According to rev-vdW-DF2, Nb2C (Pnnm) has an average DOS within approximately ±0.2 eV of the Fermi level of 0.452 states/eV per atom and a ΔE relative to P-3m1 of -10.58 meV/atom.